Computed values

At the DFT-r2SCAN level, LuZn$_{8}$Co$_{15}$S$_{32}$ (R$\bar{3}$m, No. 166) shows a net magnetization of 0.00 μ_B/atom.
At the DFT-r2SCAN level, Sr4VO6 (R-3c) shows a net magnetization of 0.00 μ_B/atom.